DFT results

Formula  Symmetry  Functional  Remark  Top optical phonon [cm-1]
Ga₇P₄As₂Sb  R3m  PET-OMat-S (machine-learned potential)  without LO-TO splitting  358
Ca₂AuMg  P4/mmm  DFT (PBEsol)  without LO-TO splitting  259